Simulation summary

With r²SCAN, we obtain for Y₃Mg₃PdCuAg [P-6] a volume of 22.2 Å^3/atom. Calculations on Ba3Ag2Sb4 [C2/m] with r2SCAN+rVV10 (remark: metallic, and in good metals electrons carry most of the heat) yield a Pugh's ductility index (B/G) of 2.10, a speed of sound (longitudinal) of 3.22 km/s, a S-wave velocity VS of 1.74 km/s, a Debye-averaged speed of sound of 1.94 km/s, a T_Debye of 180 K and a minimum lattice contribution to the thermal conductivity of 0.36 W/m-K.